{"formula": "amorphous Al2O3 with 7.2 F/nm²", "case": "reaction Al(PMe3)* + PMe3(g) → Al(PMe3)2* at a top Al atom (originally bonded to 2 O and 2 F), cell area 1.11 nm²", "xc": "ωB97M-V//r²SCAN+rVV10", "remark": "not checked against measurements; a state may be metastable; crowded by its periodic images; one patch of a glass that a learned potential made; the surface is metastable, as it has a lower form", "energy of reaction for ligand uptake [eV]": -0.26}
{"formula": "(100) surface of HfF4", "case": "reaction Hf* + F* + CH3SH(g) → Hf(SCH3)* + HF(g) at a top Hf atom (originally bonded to 6 F), cell area 1.52 nm²", "xc": "rev-vdW-DF2//r²SCAN+rVV10", "remark": "not checked against measurements", "energy of reaction for ligand uptake [eV]": 0.57}
{"formula": "amorphous HfO2 with 6.7 F/nm²", "case": "reaction Hf(HCOO)* + F* + HCOOH(g) → Hf(HCOO)2* + HF(g) at a top Hf atom (originally bonded to 5 F and 1 O), cell area 1.19 nm²", "xc": "r²SCAN+rVV10", "remark": "not checked against measurements; one patch of a glass that a learned potential made; the surface is metastable, as it has a lower form", "energy of reaction for ligand uptake [eV]": -0.61}
{"formula": "β-ZrF4 (-111) facet", "case": "reaction Zr* + F* + HBr(g) → ZrBr* + HF(g) at a top Zr atom (originally bonded to 6 F), cell area 1.80 nm²", "xc": "rev-vdW-DF2//r²SCAN+rVV10", "remark": "not checked against measurements", "energy of reaction for ligand uptake [eV]": 0.30}
{"formula": "clean (010) facet of β-Ga2O3", "case": "reaction GaCl3* + NH3(g) → GaCl3(NH3)* at a top Ga atom (originally bonded to 3 O), cell area 1.37 nm²", "xc": "HSE06-D3(BJ)//r²SCAN+rVV10", "remark": "not checked against measurements; a state may be metastable; the surface is metastable, as it has a lower form", "energy of reaction for ligand uptake [eV]": -0.83}
{"formula": "amorphous-state AlF3", "case": "reaction Al(Me2amd)2* + F* + H(Me2amd)(g) → Al(Me2amd)3* + HF(g) (Me2amd = N,N'-dimethylacetamidinate) at a top Al atom (originally bonded to 5 F), cell area 1.39 nm²", "xc": "rev-vdW-DF2//r²SCAN+rVV10", "remark": "not checked against measurements; a state may be metastable; one site of one small amorphous model", "energy of reaction for ligand uptake [eV]": 1.30}
{"formula": "clean (-111)-oriented slab of monoclinic HfO2", "case": "reaction Hf(hfac)2* + Hhfac(g) → Hf(hfac)3* + H* (on O) at a top Hf atom (originally bonded to 6 O), cell area 1.31 nm²", "xc": "HSE06-D3(BJ)//r²SCAN+rVV10", "remark": "not checked against measurements; a state may be metastable; crowded by its periodic images; the last uptake includes an O atom's return to its site", "energy of reaction for ligand uptake [eV]": 0.39}
{"formula": "ScF3(100) (5-fold-coordinated site)", "case": "reaction Sc* + F* + C2H6(g) → Sc(C2H5)* + HF(g) at a top Sc atom (originally bonded to 5 F), cell area 1.62 nm²", "xc": "rev-vdW-DF2//r²SCAN+rVV10", "remark": "not checked against measurements", "energy of reaction for ligand uptake [eV]": 2.95}